DFT results

* L10 FePt (space group P4/mmm), Zn substituting for Fe, 12.5% Zn: LDA average DOS within approximately ±0.4 eV of the Fermi level 0.882 states/eV per atom, spin polarisation of the electronic states near the Fermi level -43.05 %, net spin magnetisation per cell 22.79 μB, largest atomic spin magnetic moment 2.885 μB
* NbTa3C2N2 (space group P-6m2): r2SCAN+SOC average DOS within approximately ±0.4 eV of the Fermi level 0.493 states/eV per atom
* Ti5NbC3N3 (space group P3m1): BEEF-vdW average DOS within approximately ±0.4 eV of the Fermi level 0.353 states/eV per atom
* 1T'-tungsten ditelluride (space group P21/m): HSE06+D3(BJ) average DOS within approximately ±0.4 eV of the Fermi level 0.143 states/eV per atom
* AgNi2Ti2 (space group P4/mbm), zirconium incorporated on the titanium sublattice, site fraction 1/12: r²SCAN average DOS within approximately ±0.4 eV of the Fermi level 0.749 states/eV per atom
* Bi2SnCd (space group I-42d), neutral missing tin atom, calculated in a cell of 32 atoms: GGA-PBEsol average DOS within approximately ±0.4 eV of the Fermi level 0.452 states/eV per atom
* Ga6Fe6Hf (space group Immm), neutral missing gallium atom (site 3 of 3), calculated in a cell of 26 atoms: HSE average DOS within approximately ±0.4 eV of the Fermi level 0.379 states/eV per atom, spin polarisation of the electronic states near the Fermi level -17.38 %, net spin magnetisation per cell 31.6 μB, largest atomic spin magnetic moment 3.036 μB
* B2 ruthenium aluminide: HISS average DOS within approximately ±0.4 eV of the Fermi level 0.561 states/eV per atom
* ZrTaIr2Si2 (space group P21/m), Mo substituting for Ta, 1 in 4: OFR2 average DOS within approximately ±0.4 eV of the Fermi level 0.469 states/eV per atom
* MoZr2Mg (space group P4/mmm), neutral molybdenum antisite on the magnesium site, calculated in a cell of 32 atoms: r2SCAN+SOC average DOS within approximately ±0.4 eV of the Fermi level 0.936 states/eV per atom
* Rh6CaBaGe4 (space group P6/mmm): HSEsol (remark: doubtful) average DOS within approximately ±0.4 eV of the Fermi level 0.290 states/eV per atom
* V2Nb5CN6 (space group P3m1): GGA-PBEsol average DOS within approximately ±0.4 eV of the Fermi level 0.313 states/eV per atom